Within r2SCAN+rVV10 with HSE06 band edges, titanium diantimonide (110)/AlGaN2 (100) [wurtzite (11-20)] (remark: this method failed a lab check: a barrier's change between two metals on one substrate) is found to have an n-type Schottky barrier of 1.41 eV and a p-type Schottky barrier of 2.98 eV.